First-principles data

formula & case & functional & smallest-magnitude principal value of the ¹³C hyperfine tensor [MHz] & principal ¹³C hyperfine coupling constant of intermediate magnitude [MHz] & ¹³C hyperfine tensor eigenvalue with the largest absolute value [MHz] & core spin-polarisation contribution to the ¹³C Fermi contact term [MHz] \\
\hline
cubic diamond (carbon) & Au on a lattice site, charge -1, spin 1, about C3v symmetry, nucleus: C with 4 C at 1.51 to 1.55 Å, 3.99 Å from the atom with the most spin, mean of 3 alike & HSE06 & 9.75 & 9.86 & 13.4 & -0.94 \\